Calculated properties

## 3C-CSi in No. 216, O atom occupying a C lattice site, in its lowest form at each charge
DD-r2SCAN results
remark: not checked against measurements
transition level above valence band (+1/0): 2.48 eV
pressure coefficient of the transition level's height above the valence band (+1/0): 12 meV/GPa
pressure coefficient of the transition level's depth below the conduction band (+1/0): -13 meV/GPa